clean Pt(111) surface, reaction Ru(EtCp)(NC4H4) → Ru(EtCp)* + NC4H4* (Ru(EtCp)(NC4H4) = (ethylcyclopentadienyl)(pyrrolyl)ruthenium), surface cell area 1.07 nm² by optB88-vdW//r2SCAN+rVV10 (remark: r2SCAN+rVV10 missed its lab check on barriers; a lower, reacted state exists; its electronic state is in doubt) → activation energy from the adsorbed state 0.66 eV
a-HfO₂ with 6.7 F/nm², tricarbonyl(trimethylenemethane)ruthenium adsorbed on a full inhibitor layer of aniline (bound by aniline → aniline*; 3.3 per nm²), surface cell area 1.19 nm² by transition-state theory on HSE06-D3(BJ)//r2SCAN+rVV10 (remark: not checked against measurements; one patch of a glass that a learned potential made; the slab has a lower form; with estimated vibrations) → Arrhenius parameter Ea of molecular desorption at 250 °C 0.51 eV, log10 k_des (k_des in s⁻¹) for desorption of the intact molecule at 150 °C 11.5, log10 k_des (k_des in s⁻¹) for desorption of the intact molecule at 250 °C 12.7
amorphous SiO₂ with 4.1 OH per 100 Å² of surface, reaction O-H* + Ir(MeCp)(chd) → O-Ir(MeCp)(chd·H)* (Ir(MeCp)(chd) = (1,3-cyclohexadiene)(methylcyclopentadienyl)iridium), surface cell area 1.45 nm² by r2SCAN+rVV10 (remark: this method missed its lab check on barriers; one patch of a glass that a learned potential made; the saddle may be that of another motion; the slab has a lower form) → activation energy from the adsorbed state 0.93 eV, transition-state level, with the zero of energy at the separated reactants -0.20 eV
O-MoOCl₃*-bearing hydroxylated monoclinic ZrO₂(1̄11) (4.5 bridging OH per nm²), from O-H* + MoOCl₄ → O-MoOCl₃* + HCl, reaction MoOCl3* + H2 → MoHOCl2* + HCl, 10 Pa gas pressure, 1.33 nm² cell by transition-state theory on ωB97M-V//r2SCAN+rVV10 (remark: not checked against measurements) → log10 of the net rate per site in s⁻¹ at 150 °C, ignoring competing reactions -12.1, log10 of the net rate per site in s⁻¹ at 250 °C, ignoring competing reactions -9.3, log10 of the net rate per site in s⁻¹ at 350 °C, ignoring competing reactions -7.4, log10 of the net rate per site in s⁻¹ at 450 °C, ignoring competing reactions -6.1
clean TiN (100) facet, reaction 2 C2H5S* → C4H10S* + S* at a full inhibitor layer of ethanethiol (bound by EtSH → C2H5S* + ½ H2; 5.0 per nm²), surface cell area 1.78 nm² by RPBE//r2SCAN+rVV10 (remark: r2SCAN+rVV10 missed its lab check on layers' densities and losses) → activation energy Ea 1.81 eV
bare W(110), reaction C2H6Si* → CH3* + CH3Si* at a full inhibitor layer of dichlorodimethylsilane (bound by SiMe2Cl2 → SiC2H6* + 2 Cl*; 2.0 per nm²), 1.48 nm² cell by transition-state theory on optB88-vdW//r2SCAN+rVV10 (remark: r2SCAN+rVV10 missed its lab check on layers' densities and losses; faster ways of decomposing weren't searched; other bonds change too; the product can fall back, so it assumes a further step that takes 1 s; the products may lie far above their lowest places; with estimated vibrations) → log10 of the net rate per site in s⁻¹ at 150 °C, ignoring competing reactions 0.9, log10 of the net rate per site in s⁻¹ at 250 °C, ignoring competing reactions 0.7, log10 of the net rate per site in s⁻¹ at 350 °C, ignoring competing reactions 0.5, log10 of the net rate per site in s⁻¹ at 450 °C, ignoring competing reactions 0.4
bare Ge(100), with buckled dimers (p(2×2)), reaction Si3H8 → Si2H5* + SiH3*, 1.28 nm² cell by HSE06-D3(BJ)//r2SCAN+rVV10 (remark: r2SCAN+rVV10 missed its lab check on barriers; a lower path may exist) → activation energy from the adsorbed state 1.05 eV, transition-state level, with the zero of energy at the separated reactants -0.05 eV
clean Cu(111) surface, reaction Ru(EtCp)2 → C14H17Ru* + H* (by C-H scission; Ru(EtCp)2 = bis(ethylcyclopentadienyl)ruthenium) at a full inhibitor layer of 1-hexene (bound by BuCHCH2 → C6H11* + ½ H2; 2.7 per nm²), surface cell area 1.48 nm² by rev-vdW-DF2//r2SCAN+rVV10 (remark: not checked against measurements; an unconfirmed saddle) → transition-state level, with the zero of energy at the separated reactants 0.91 eV, activation energy from the adsorbed state 1.68 eV, ΔETS = ETS(with inhibitor) − ETS(without inhibitor), best site on each surface 0.57 eV